GFN1-xTB (tight binding) predicts that GeSiC2 (P-6m2) (uniaxially strained by +0.5% along [11-20]) has an E(ε) − E(0) of 0.428 meV atom⁻¹ and a σ_uniaxial (tensile > 0) of 1.508 GPa.
rVV10 predicts that MgPb2I6 (C2/m) (uniaxially strained by +1.5% along [010]) has an E(ε) − E(0) of 0.632 meV atom⁻¹ and a σ_uniaxial (tensile > 0) of 0.337 GPa.
PBEsol gives Be2SnSiP4 (I-4) (+2% biaxial strain in the (001) plane) an E(ε) − E(0) of 6.701 meV atom⁻¹ and an average in-plane stress (tensile positive) of 2.915 GPa.
r2SCAN predicts that Cu2In2S3Te (C2) (+2.4% shear, axes [100] and [010]) has an E(ε) − E(0) of 1.493 meV atom⁻¹ and a shear stress of 0.864 GPa.
r2SCAN predicts that CdSiPBi (I212121) (uniaxially strained by -1.2% along [010]) has an E(ε) − E(0) of 0.605 meV atom⁻¹ and a σ_uniaxial (tensile > 0) of -0.614 GPa.
r2SCAN predicts that SrSnO3 (Imma) (+6.75% shear strain between [001] and [100]) has an E(ε) − E(0) of 10.58 meV atom⁻¹ and a shear stress of 4.174 GPa.
PBEsol predicts that InGa4P5 (R3m) (uniaxially strained by +2% along [0001]) has an E(ε) − E(0) of 3.866 meV atom⁻¹ and a σ_uniaxial (tensile > 0) of 2.931 GPa.
MACE-MPA-0 (machine-learned potential) predicts that In4Bi (P-3m1) (+1.6% strain along the [1-100] axis, no transverse cell relaxation) has an E(ε) − E(0) of 0.930 meV atom⁻¹ and a σ_uniaxial (tensile > 0) of 0.640 GPa.
r2SCAN+D4 predicts that BaSrCu2S2F2 (P4mm) (+1.2% shear, axes [110] and [001]) has an E(ε) − E(0) of 0.328 meV atom⁻¹ and a shear stress of 0.496 GPa.
r2SCAN gives Ca2MgN2 (C2/m) (ε_biax = +1% in the (001) plane, all other strains zero) an E(ε) − E(0) of 1.905 meV atom⁻¹ and an average in-plane stress (tensile positive) of 1.716 GPa.
PBEsol predicts that B4 magnesium selenide (+2% (0001) biaxial strain) has an E(ε) − E(0) of 4.511 meV atom⁻¹ and an average in-plane stress (tensile positive) of 1.349 GPa.
PET-OMat-S (machine-learned potential) gives MoNi2Al (P4/mmm) (+4.5% shear, axes [110] and [001]) an E(ε) − E(0) of 11.35 meV atom⁻¹ and a shear stress of 6.431 GPa.